DFT results

With r2SCAN, we obtain for the (100) surface of Ca2AsH (P4/nmm) (8.7 Å film) an electron affinity of 1.40 eV.